First-principles data

ZnSiO3 (space group Cm) | SevenNet-l3i5 (machine-learned potential) | min. optical phonon freq. at Γ (imag. as negative): 63.09 cm⁻¹